- bare W(110), surface W atom (bonded to 10 W, and to N of the adsorbate; 0.1 Å above the adsorbate-free surface's top heavy atom; one of 4 alike) beside the adsorbed product of the step Ti(NMe2)4 → Ti(NMe2)3* + NMe2*, coverage 0.88 per nm²: r2SCAN on r2SCAN+rVV10 geometries (remark: the product may have lower forms) Q_Bader of W (ground state) 0.26 e, net Bader charge of the core-ionized tungsten atom, core-hole charge included -0.32 e, full span of initial-state W 4f7/2 XPS shifts within the set of like atoms (highest − lowest) 0.19 eV